Formula; Case; Theory; Remark; Apparent activation barrier, referenced to the gas-phase reactant [eV]
reaction Mo(PhEt)2* → Mo(cyclo[C(CHCH3)CHCHCHCHCH])(PhEt)* + H* on Mo(110) precovered with 9.1 NH per nm²; 1.75 nm² cell, PhEt: ethylbenzene; optB88-vdW//rev-vdW-DF2; "the same calculation in rev-vdW-DF2 missed its lab check on clean surfaces' barriers; the layer rearranges into a higher form than its reference, and a lower one may exist; any barrier to entering the layer is left out"; -0.24
the reaction Ru(acac)3* → Ru(acac)2* + acac* on Ru(0001) precovered with 5.0 H per nm²; 1.59 nm² cell, acac: acetylacetonate; rev-vdW-DF2; "this method missed its lab check on clean surfaces' barriers; the search may have missed a lower arrangement of the layer; any barrier to entering the layer is left out; DFT didn't follow the whole path"; -2.72
the reaction SiH3N(CH3)2* → N(CH3)2* + SiH3* on Si-terminated ZrSi2(021) (axes c < a < b); -; RPBE//rev-vdW-DF2; "the path may rise further; only an estimate, as no saddle converged"; 0.33
SiH₃Cl* → SiH₂Cl* + H* on F-precovered, Si-terminated tetragonal MoSi₂(112) (14.5 F/nm²); supercell area of 1.24 nm²; RPBE//rev-vdW-DF2; "the layer has a lower arrangement that the search missed; the surface itself rearranges; the layer rearranges into a higher form than its reference, and a lower one may exist; may include a further rebuilding of the surface"; 2.14